First-principles data

Crystal & Space group & Case & Method & Remark & Result & observed \\
\hline
Y$_{2}$C & Fd$\bar{3}$m & (001) facet, 10.2 Å thin film & DFT (LDA) & - & theoretical band gap E$_{g}$ 0.00 eV & bulk Y2C (R-3m): band gap 0 eV (metallic, no gap) \\
Cd$_{2}$Zn$_{3}$Se$_{5}$ & R3m & - & r2SCAN+D3(BJ)-ATM & - & cell volume per atom 24.8 A^3/atom & - \\
Mg$_{2}$Pb$_{3}$Se$_{3}$TeS & Imm2 & - & DFT-PBEsol & - & directionally averaged hole effective mass (harmonic mean) 0.163 mₑ; median photon energy hν for optical transitions 2.847 eV & - \\
Ga$_{6}$Te$_{5}$Se & Cm & ultrathin sheet, 2-layer-thick film & HSE06+D3 & doubtful & electron affinity (EA) 3.38 eV & - \\
YNiP2 & I-4m2 & - & MACE-MPA-0 (machine-learned potential) & - & cell volume per atom 16.9 A^3/atom & - \\
Ca3Sn & P63/m & - & DFT-r2SCAN & - & ΔH$_{f}$ -0.53 eV per atom & - \\
InGa$_{4}$As$_{4}$Sb & Imm2 & (100) facet, 4.1 Å thin film & N12 & - & ionization potential 4.64 eV & - \\
Ca$_{2}$PdAu & - & thin (110)-oriented layer, t ≈ 10 Å, outermost Ca atoms replaced with Ba & DFT-HSE06 & - & WF 1.99 eV & - \\
HfTiSSe$_{3}$ & Pm & ultrathin sheet, 2-layer-thick film & DFT-r2SCAN & - & ionization potential 5.66 eV & - \\
CaPt2GeSi & P4/nmm & neutral Pt interstitial, 30-atom cell & DFT-HSE06 & - & average DOS within approximately ±0.4 eV of the Fermi level 0.314 states/eV per atom & - \\
Y$_{2}$CoAl$_{4}$Ge$_{2}$ & I4/mmm & (101) facet, 8.0 Å thin film & r2SCAN+rVV10 & doubtful: it includes the strain energy of another functional's geometry & surface energy σ 1.72 J/m² & - \\
TiV$_{2}$MoN$_{4}$ & P3m1 & neutral vacancy on the Ti sublattice, supercell of 32 atoms & DFT-r2SCAN & - & average DOS within approximately ±0.4 eV of the Fermi level 0.418 states/eV per atom & - \\